r²SCAN+rVV10 predicts that Pt2Si(101) deposited on ZnWO4(010) (remark: this method failed a lab check: work of separation) has a work of separation of 0.716 J/m2.
r²SCAN+rVV10 predicts that I41/amd SrCu2O2(100) on 4H SiC(11-20) has a work of separation of 2.63 J/m2, a shortest interatomic distance across the interface of 1.69 Å and an interface dipole potential of -2.71 eV.
r²SCAN+rVV10 with HSE06 band edges predicts that P63/mmc RhTe(10-11) on Pna21 ZnCl2(010) (remark: this method failed a lab check: a barrier's change between two metals on one substrate) has an n-type Schottky barrier of 2.19 eV and a p-type Schottky barrier of 3.38 eV.
r²SCAN+rVV10 gives BiGaO3(001) deposited on TaON(100) a work of separation of 1.77 J/m2, a shortest interatomic distance across the interface of 1.97 Å and an interface dipole potential of -0.330 eV.
HSE06 + SOC predicts that the ZnxCd1−xS (x = 0.1875)/GaAs heterojunction, strained to GaAs (110) has a valence band offset (first layer relative to the second layer) of -1.40 eV, a calculated energy gap of the first layer of 2.23 eV and a calculated energy gap of the second layer of 1.30 eV.
r²SCAN+rVV10 gives R-3m Ge4As2Te7(0001) on F-43m InP(111)B a work of separation of 0.449 J/m2, a shortest interatomic distance across the interface of 3.06 Å and an interface dipole potential of -0.367 eV.
r²SCAN+rVV10 gives ZnGeN2(010) deposited on WO3(001) a work of separation of 0.742 J/m2, a shortest interatomic distance across the interface of 1.90 Å and an interface dipole potential of -0.0174 eV.
r²SCAN+rVV10 predicts that Cu(111) deposited on GaSe(0001) [P63/mmc] has a shortest interatomic distance across the interface of 2.46 Å and an interface dipole potential of 0.876 eV.
r²SCAN+rVV10 with HSE06 band edges predicts that the Cs2HgO2(001)/InAs(110) interface, lattice match 3 has a valence band offset (film relative to the substrate) of 0.404 eV and a conduction band offset (film relative to the substrate) of 3.52 eV.
r²SCAN+rVV10 gives Si3Ge(112) [diamond structure (110)] deposited on La2Zr2O7(110) a work of separation of 1.19 J/m2, a shortest interatomic distance across the interface of 1.70 Å and an interface dipole potential of 2.02 eV.
r²SCAN+rVV10 predicts that ZrW2(100) deposited on Rh2O3(100) (remark: this method failed a lab check: work of separation) has a work of separation of 5.55 J/m2.
DFT (r2SCAN) gives Pb in Cu a rate of change of γ_SF with solute content of -6.24 mJ/m² per at.%, a pure-metal stacking-fault energy of 51.1 mJ/m² and a volume change per dissolved impurity atom of 14.3 Å³.
r²SCAN+rVV10 with HSE06 band edges predicts that K2S(111) contacted by Cu(111) (remark: this method failed a lab check: a barrier's change between two metals on one substrate) has an n-type Schottky barrier of 2.56 eV and a p-type Schottky barrier of 0.796 eV.
r²SCAN+rVV10 predicts that F-43m AlSb(100) on P4/nmm BiOI(001) has a work of separation of 0.187 J/m2, a shortest interatomic distance across the interface of 3.63 Å and an interface dipole potential of 0.253 eV.
r²SCAN+rVV10 gives LaRh2(111) deposited on Li2O(111) (remark: this method failed a lab check: work of separation) a work of separation of 1.13 J/m2.
r²SCAN+rVV10 with HSE06 band edges predicts that cubic ZnS(110) contacted by YPt2(110) (remark: this method failed a lab check: a barrier's change between two metals on one substrate) has an n-type Schottky barrier of 1.46 eV and a p-type Schottky barrier of 1.95 eV.